Simulation summary

[r²SCAN] BaSn2 in P-3m1: −Re(ε)/Im(ε) at a wavelength of 555 nm = 0.00, optical reflectivity at a wavelength of 555 nm = 48 %, visible light transmission (VLT) at 10 nm film thickness = 21 %, polarization contrast in reflectance at 555 nm = 8 points